the gas-phase ligand exchange TiF4 + In(CH3)3 → Ti(CH3)F3 + In(CH3)2F / PBE0-D3(BJ)//ωB97X-D3(BJ) (remark: not checked against measurements; the saddle lies below the separated products; a lower saddle may exist) / activation enthalpy ΔH‡ at 298 K for the singlet pathway from isolated reactants: 4.2 kJ mol⁻¹